Computed values

We ran DFT (r2SCAN) on LiNbO2 [P63/mmc, No. 194] (element: Li) and found that its mean binding energy Eb of the Li atoms is 3.13 eV, its average open-circuit voltage (OCV) for full lithium removal is 3.13 V, its relative volume increase over the lattice with all lithium extracted is -0.2 % and its decomposition energy after full lithium extraction (negative if stable) is 360 meV per atom.